1. TaFePt14 (P4/mmm), neutral iron-on-platinum antisite (Fe_Pt) (site 3 of 5), supercell of 32 atoms: r²SCAN avg. 1NN radial relaxation around the defect (+ outward, − inward) -0.033 Å, largest displacement of a host atom 0.088 Å
2. WRu6Al5 (010) (Cmmm), thickness t = 19.0 Å: r²SCAN work function φ 4.67 eV
3. Sc2AsSe (R-3m), (11-20) surface, 9.5 Å film: LDA (remark: doubtful: it includes the strain energy of another functional's geometry) surface energy σ 1.33 J/m^2
4. ScZrPtPd (F-43m), (110) surface, 4.6 Å film: HSE theoretical Eg 0.00 eV
5. MgCd2Hg2S5 (Imm2), neutral Cd vacancy (site 2 of 2), 30-atom cell: r²SCAN avg. 1NN radial relaxation around the defect (+ outward, − inward) -0.102 Å, largest displacement of a host atom 0.216 Å
6. Mn4Fe3RuNi4Ga4 (P-43m): HSE total magnetic moment per atom 1.59 Bohr magnetons per atom
7. Cr5Al (100) (Cmmm), thickness t = 8.2 Å: N12 (remark: doubtful) total magnetic moment per atom 0.28 Bohr magnetons per atom
8. Ba4Sn2Bi5 (P2/m): WC DOS near EF (about ±0.4 eV) 0.503 states/eV per atom
9. Hf4BN3 (Pm-3m), neutral nitrogen-site vacancy (V_N), 32-atom supercell, elemental reference states: LDA+SOC (remark: doubtful: it includes the strain energy of another functional's geometry) energy of formation 4.06 eV
10. RbBaHgBi (110) (F-43m), thickness t = 11.9 Å: r²SCAN ionization energy 2.79 eV
11. Y2Ir3Zn (R-3m), Mn substituting for Ir, 1 in 12: r²SCAN cell parameter a 5.493 Å, lattice parameter c 12.31 Å, mean distance between the dopant and its 12 nearest neighbours 2.902 Å, volume change per atom 0.320 %
12. hexagonal Laves phase MgIr2, neutral iridium-site vacancy (V_Ir) (12-fold site), supercell of 36 atoms: r2SCAN+D3(BJ)-ATM DOS near EF (about ±0.4 eV) 0.653 states/eV per atom
13. LiBrF4 (I-4), neutral fluorine-site vacancy (V_F), supercell of 48 atoms: r²SCAN avg. 1NN radial relaxation around the defect (+ outward, − inward) 0.625 Å, largest displacement of a host atom 1.417 Å
14. r-TiAl2, nickel substituting for aluminum (Ni_Al) (next to 8 Al and 4 Ti), on 1 of 16 sublattice sites: HSE DOS near EF (about ±0.4 eV) 0.334 states/eV per atom
15. corundum-type V2O3 (R-3c): HSE DOS near EF (about ±0.4 eV) 0.002 states/eV per atom, maximum atom-resolved spin moment 1.674 Bohr magnetons; vs experiment: ordered moment 1.2 μB (for V)
16. Ca3Sn (P63/mmc), (10-11) surface, 8.2 Å film: HSE theoretical Eg 0.00 eV
17. Ba2SrPd9 (C2/m), neutral Ba interstitial, 36-atom cell: r²SCAN largest displacement of a host atom 1.417 Å
18. Hf6Zn7 (10-11) (R-3m), thickness t = 13.3 Å: vdW-DF3-opt2 (remark: doubtful: it includes the strain energy of another functional's geometry) surface energy σ 2.01 J/m^2
19. Li7TaO6 (R3), sulfur substituting for oxygen (S_O) (6-fold site), on 1 of 24 sublattice sites: MACE-MPA-0 (machine-learned potential) energy of substitution 3.78 eV
20. double perovskite La2ZnPtO6 (010), thickness t = 11.4 Å: vdW-DF ionization energy 5.24 eV
21. In3GaSe3S (Pm): TM average electron effective mass 0.13 m_e
22. MnNi5Zn6 (001) (Immm), thickness t = 16.9 Å: HSE (remark: doubtful: it includes the strain energy of another functional's geometry) surface energy σ 1.56 J/m^2
23. WTiC2 (10-10) (P31m), thickness t = 5.9 Å: TM work function φ 5.03 eV
24. HfZrAsP (P63mc): GGA-PBEsol DOS near EF (about ±0.4 eV) 0.257 states/eV per atom
25. In5GaP4Sb2 (C222), neutral antimony-on-indium antisite (Sb_In) (site 1 of 3), supercell of 24 atoms: HSE theoretical electronic gap between occupied and empty levels 0.000 eV
26. IrPdNi2Si2 (P4mm), bismuth substituting for silicon (Bi_Si) (next to 1 Ir, 4 Ni and 4 Pd), on 1 of 8 sublattice sites: vdW-DF2 DOS near EF (about ±0.4 eV) 0.361 states/eV per atom
27. Fe4IrAl5, (110) surface slab, t ≈ 8 Å, outermost Al atoms replaced with In: HSE (remark: doubtful) work function φ 4.13 eV
28. Ca2MnBiO6 (C2/m), (010) surface, 5.6 Å film: HSE (remark: not the ground state; doubtful: it includes the strain energy of another functional's geometry) surface energy σ 0.72 J/m^2
29. ScCu6Si2 (P4/mmm), neutral O interstitial, 36-atom cell, from the pure elements: HSE (remark: doubtful: it includes the strain energy of another functional's geometry) energy of formation -1.30 eV
30. Zr2CoGe (P21/m): MACE-MPA-0 (machine-learned potential) bulk modulus B0 124 GPa
31. TiCu2Sb (P4/mmm), neutral titanium-on-antimony antisite (Ti_Sb), supercell of 32 atoms: r²SCAN DOS near EF (about ±0.4 eV) 0.616 states/eV per atom
32. RuCo2Ni2 (100) (C2/m), thickness t = 3.6 Å: optPBE-vdW DOS near EF (about ±0.2 eV) 1.548 states/eV per atom, electron spin polarization in an energy window around EF -51.73 %, maximum atom-resolved spin moment 1.630 Bohr magnetons